Cu (111), bare, reaction Hf(NMe2)4 → Hf(NMe2)3* + NMe2* (Hf(NMe2)4 = tetrakis(dimethylamido)hafnium) at a full inhibitor layer of (dimethylamino)dimethyl(octyl)silane (bound by SiMe2(nOct)(NMe2) → SiC12H28N* + ½ H2; 1.3 per nm²), 1.48 nm² surface unit cell, gas-phase pressure of 10 Pa | transition-state theory on optB88-vdW//r2SCAN+rVV10 (remark: not checked against measurements; an unconfirmed saddle; the inhibitors move aside, over an unknown barrier; the product can fall back, so it assumes a further step that takes 1 s; with estimated vibrations) | log10 of the net rate per site in s⁻¹, ignoring competing reactions (150 °C) -26.3 | log10 of the net rate per site in s⁻¹, ignoring competing reactions (250 °C) -24.8 | log10 of the net rate per site in s⁻¹, ignoring competing reactions (350 °C) -23.8
amorphous In-Ga-O with In:Ga = 1:2, H atom (of a hydroxyl; nearest O at 0.976 and 2.05 Å; its O has In at 2.11 Å (which has 6 O), In at 2.24 Å (5 O)) at interstitial H (charge -1; as a hydroxyl; nearest metals In at 2.6 Å, In at 2.7 Å, Ga at 2.9 Å, Ga at 3.0 Å and Ga at 3.2 Å) | DFT (r2SCAN) (remark: such values missed their lab check, which had only other elements; a learned potential made the glass; metals trap two of the electrons, and in HSE06 such forms are almost never as stable as charge +1; includes a lasting rearrangement of the glass) | quadrupole coupling C_Q of ²H 0.260 MHz | field-gradient asymmetry η 0.07
adsorbed CN on Al-terminated RuAl(100) | rev-vdW-DF2 | net Bader charge on the adsorbate -0.94 e | work function change on adsorption (one adsorbate per 1.07 nm²) 1.36 eV | highest harmonic wavenumber of the adsorbate 2152 cm-1
the reaction MoOCl3* + BH2* → MoOCl2* + BH2Cl* on Mo(110) | optB88-vdW//rev-vdW-DF2 (remark: this method puts whole depositions too far uphill) | reaction energy (each species adsorbed separately) 0.52 eV